Calculated properties

crystal; symmetry; case; functional; density of states within about 0.4 eV of the Fermi energy [states/eV per atom]
Ag5NiSn2; Pmm2, #25; Ge-on-Sn substitution (Ge_Sn) (site 2 of 2), dopant: Ge, 25%; r2SCAN; 0.300